DFT results

crystal  symmetry  case  theory  remark  result
ordered PtSe0.5S0.5  #115  (100) face  r2SCAN+rVV10  -  surface energy 1.2 J/m2
UTi3Tc4  #47  -  r²SCAN  -  density 10.22 g/cm³; energy above competing phases 50 meV/atom; cohesive energy 6.04 eV/atom; states at Fermi level 0.82 per eV per atom
ZnCoFe4O8  #160  element: O  r2SCAN+U  -  energy of a vacancy of O in a face 2.62 eV
β-Ga2Se3  #9  V_{Ga}× defect  r2SCAN+rVV10  -  change of the net moment by a vacancy 0.88 μB
O3-type NaCrO2  -  -  r2SCAN+U  -  shear modulus 92 GPa; Young's modulus 225 GPa
BaLaCuTe3  Cmcm  (130) surface  r²SCAN  -  surface energy 0.3 J/m2
Ga4GeSb2Se  #82  (110) face, slab: large  the study of adsorption in HSE06 (starting from r2SCAN+rVV10's structures)  -  adsorption energy of CO by HSE06 -0.23 eV
Y2PtS  #63  -  r²SCAN  another defect is cheaper  energy of the cheapest swap of two unlike atoms 5.17 eV
Fe7Pt  #229  -  r²SCAN  -  largest atomic moment 2.95 μB; magnetisation 2.33 T; size of the spin polarisation at Fermi level 24 %; lead of parallel spins over the best other order 188 meV per magnetic atom
Kurrol's salt (NaPO3)  P21/c  -  r2SCAN+rVV10  -  bulk modulus 44 GPa
AgMg2GaSe4  #121  -  r2SCAN+rVV10  -  volume 25 Å³/atom
Ag2In2TeSe3  #5  (11-1) face  r²SCAN  -  surface energy 0.3 J/m2